CaCO3-IIIb, (010) facet, 12.1 Å thick
functional: DFT (PBEsol)
surface energy γ: 0.43 J m-2
lab value: CaCO3 (R-3c): surface energy 0.23 J/m² (single crystal, solid-vapour)

Co3Sc2Si (space group P63/mmc, hexagonal), (10-10) facet, 8.6 Å thick
functional: DFT (PBEsol)
surface energy γ: 2.34 J m-2

β-Nb2C, (10-10) facet, 20.2 Å thick
functional: r2SCAN+SOC
remark: doubtful: it includes the strain energy of another functional's geometry
surface energy γ: 3.09 J m-2

RhIrW2 (space group I4/mmm, tetragonal), (100) facet, 9.7 Å thick
functional: r2SCAN+D3(BJ)
surface energy γ: 4.07 J m-2

GaRhSr2 (space group R3m, rhombohedral), (11-20) facet, 8.6 Å thick
functional: DFT (PBEsol)
surface energy γ: 0.71 J m-2

Ag2GeS2Se (space group Cmc21), (110) surface, 6.0 Å film
functional: DFT-LDA
remark: doubtful: it includes the strain energy of another functional's geometry
surface energy γ: 0.41 J m-2

AlZnTi3 (space group Cmcm, orthorhombic), (010) facet, 10.3 Å thick
functional: DFT-LDA
remark: doubtful: it includes the strain energy of another functional's geometry
surface energy γ: 2.58 J m-2

Ag3Y2Ba (space group P4/mmm, tetragonal), (110) facet, 7.9 Å thick
functional: r2SCAN meta-GGA
surface energy γ: 0.83 J m-2

Ni5Ta (space group C2/m, monoclinic), (100) facet, 15.2 Å thick
functional: DFT (PBEsol)
surface energy γ: 2.71 J m-2

Al2NiPd3Zr2 (space group P3m1, trigonal), (11-20) facet, 4.2 Å thick
functional: r2SCAN meta-GGA
surface energy γ: 1.82 J m-2

SrGeF (space group R-3m), (11-20) surface, 6.1 Å film
functional: MS0
remark: doubtful: it includes the strain energy of another functional's geometry
surface energy γ: 0.70 J m-2

In2GaNSb2 (space group P3m1), (11-20) surface, 6.2 Å film
functional: r2SCAN meta-GGA
surface energy γ: 0.32 J m-2

Y3GeC (space group Cmcm, orthorhombic), (100) facet, 7.4 Å thick
functional: DFT-LDA
remark: doubtful: it includes the strain energy of another functional's geometry
surface energy γ: 1.34 J m-2

Ni2WTi3 (space group P4/mmm, tetragonal), (110) facet, 6.6 Å thick
functional: HSE06 hybrid DFT
remark: doubtful: it includes the strain energy of another functional's geometry
surface energy γ: 2.31 J m-2

K5H3F2 (space group C2/m, monoclinic), (110) facet, 14.6 Å thick
functional: DFT (PBEsol)
surface energy γ: 0.43 J m-2

ordered Bi2S2.5Se0.5 (space group C2/m, monoclinic), (010) facet, 4.0 Å thick
functional: DFT-LDA
remark: doubtful: it includes the strain energy of another functional's geometry
surface energy γ: 0.33 J m-2

HfPdZn2 (space group F-43m), (110) surface, 4.4 Å film
functional: SevenNet-0 (machine-learned potential)
surface energy γ: 1.23 J m-2

Cu2AgY3 (space group P4/mmm, tetragonal), (110) facet, 4.9 Å thick
functional: r2SCAN meta-GGA
surface energy γ: 1.11 J m-2

HgCuSI (space group Pna21, orthorhombic), (010) facet, 8.3 Å thick
functional: HSE06 hybrid DFT
remark: doubtful: the cell's symmetry or starting geometry may have kept it from a lower structure
surface energy γ: 0.22 J m-2

CoCu2Al (space group C2/m), (010) surface, 8.1 Å film
functional: BEEF-vdW
remark: doubtful: it includes the strain energy of another functional's geometry
surface energy γ: 1.88 J m-2

GaAuSe2 (space group P42/m, tetragonal), (101) facet, 8.8 Å thick
functional: r2SCAN+SOC
remark: doubtful: it includes the strain energy of another functional's geometry
surface energy γ: 0.26 J m-2

Cu2ThP2 (space group P-3m1, trigonal), (11-20) facet, 4.0 Å thick
functional: SevenNet-l3i5 (machine-learned potential)
surface energy γ: 0.86 J m-2

SrLa2Ag (space group P4mm), (110) surface, 8.0 Å film
functional: r2SCAN+D3(BJ)-ATM+SOC
surface energy γ: 0.71 J m-2

HgCd2Se2Te (space group Imm2, orthorhombic), (010) facet, 11.1 Å thick
functional: PET-OMAD-S (machine-learned potential)
surface energy γ: 0.26 J m-2

Bi3Au2 (space group P63/mmc, hexagonal), (0001) facet, 20.0 Å thick
functional: DFT-LDA
remark: doubtful: it includes the strain energy of another functional's geometry
surface energy γ: 0.79 J m-2

Ga2PdHf6 (space group P-62m, hexagonal), (10-10) facet, 6.7 Å thick
functional: HSE06 hybrid DFT
remark: doubtful: it includes the strain energy of another functional's geometry
surface energy γ: 2.04 J m-2

IrNb8 (space group I4/mmm, tetragonal), (110) facet, 20.5 Å thick
functional: HSE12s
remark: doubtful: it includes the strain energy of another functional's geometry
surface energy γ: 2.66 J m-2

Hf4CN3 (space group P4/mmm, tetragonal), (110) facet, 4.5 Å thick
functional: DFT (PBEsol)
surface energy γ: 1.87 J m-2

InZn2Sc3 (space group P4/mmm, tetragonal), (101) facet, 9.5 Å thick
functional: HSEsol
remark: doubtful: it includes the strain energy of another functional's geometry
surface energy γ: 1.56 J m-2

GaAg2BO4 (space group I-4, tetragonal), (100) facet, 4.8 Å thick
functional: r2SCAN+rVV10
surface energy γ: 0.92 J m-2

Pd4Pt5 (space group Immm, orthorhombic), (001) facet, 11.7 Å thick
functional: DFT (PBEsol)
surface energy γ: 2.15 J m-2

NbRu5Si4 (space group P4/mmm), (110) surface, 8.2 Å film
functional: DFT (PBEsol)
surface energy γ: 2.27 J m-2